Au6PdSc (space group C2/m, No. 12) by DFT (r2SCAN) => N(E_F) including spin-orbit coupling 0.38 per eV per atom
Sr3In4Bi4 (space group Immm) by r2SCAN+rVV10 => N(E_F) including spin-orbit coupling 0.29 per eV per atom
Sn2Zn3La3 (space group Cmcm, No. 63) by DFT (r2SCAN) => N(E_F) including spin-orbit coupling 0.59 per eV per atom
MnOAt2 (space group C2/m, No. 12) by r2SCAN+U+rVV10 => N(E_F) including spin-orbit coupling 0.29 per eV per atom
RuNiCoTa (space group Pmmm, No. 47) by DFT (r2SCAN) => N(E_F) including spin-orbit coupling 0.53 per eV per atom, E_coh with spin-orbit coupling 5.96 eV per atom
Pt4BaB (space group Pnma, No. 62) by DFT (r2SCAN) => N(E_F) including spin-orbit coupling 0.27 per eV per atom
BaSrPtZn (space group R3m) by r2SCAN+rVV10 => N(E_F) including spin-orbit coupling 0.51 per eV per atom
Pt2YLaSi2 (space group P-3m1, No. 164) by DFT (r2SCAN) => N(E_F) including spin-orbit coupling 0.68 per eV per atom, E_coh with spin-orbit coupling 5.82 eV per atom
MnFePt2 (space group P4/mmm) by DFT (r2SCAN) => N(E_F) including spin-orbit coupling 0.38 per eV per atom, E_coh with spin-orbit coupling 5.05 eV per atom
IrTi2Si2 (space group P4/mbm, No. 127) by DFT (r2SCAN) => N(E_F) including spin-orbit coupling 0.54 per eV per atom, E_coh with spin-orbit coupling 5.95 eV per atom
NpNa3Ge2Te6 (space group C2/m, No. 12) by r2SCAN+rVV10 => N(E_F) including spin-orbit coupling 0.38 per eV per atom
ZrIr5 (space group Cmmm) by DFT (r2SCAN) => N(E_F) including spin-orbit coupling 0.88 per eV per atom, E_coh with spin-orbit coupling 6.72 eV per atom
Ga5Pt3Mg2 (space group Cmc2_1, No. 36) by DFT (r2SCAN) => N(E_F) including spin-orbit coupling 0.42 per eV per atom
Au2La4O (space group Cmce, No. 64) by DFT (r2SCAN) => N(E_F) including spin-orbit coupling 0.90 per eV per atom
IrRuY2 (space group Fm-3m, No. 225) by DFT (r2SCAN) => N(E_F) including spin-orbit coupling 0.45 per eV per atom, E_coh with spin-orbit coupling 5.77 eV per atom
Pt5Pd5Fe2 (space group C2/m, No. 12) by DFT (r2SCAN) => N(E_F) including spin-orbit coupling 0.76 per eV per atom